| formula | symmetry | system | method | remark | result |
|---|---|---|---|---|---|
| CoSe | - | Se-site As in a sheet, 1-in-18 replacement | r²SCAN+SOC | doubtful: it includes the strain energy of another functional's geometry | substitution energy 0.4 eV |
| Sc4Ga2O(100) surface | I4/mmm, tetragonal | thickness t = 8.4 Å | DFT-LDA | - | N(E) within ~0.2 eV of EF 0.824 states/eV per atom |
| Ni7Cu2 | P-62m | (10-10) surface, 17.6 Å film | HSE06 hybrid DFT | doubtful | work function 4.3 eV |
| SrCa2Au | P4mm, tetragonal | - | r2SCAN meta-GGA | - | N(E) within ~0.4 eV of EF 0.818 states/eV per atom |
| WTlOBr4 | P-1, triclinic | O-site P, 1-in-4 replacement | r²SCAN+rVV10 | - | N(E) within ~0.4 eV of EF 0.437 states/eV per atom |
| SrMg2AuGa | I4mm | neutral Au-on-Ga antisite, 25-atom cell, from the pure elements | HSE06 hybrid DFT | doubtful: it includes the strain energy of another functional's geometry | formation energy -0.8 eV |
| Zr2MoCu | P4/mmm, tetragonal | - | MACE-MPA-0 (machine-learned potential) | without LO-TO splitting | top zone-centre optical mode 170 cm^-1 |
| Ta4WC5(100) surface | C2/m, monoclinic | thickness t = 9.0 Å | HSE06 hybrid DFT | - | N(E) within ~0.2 eV of EF 0.295 states/eV per atom |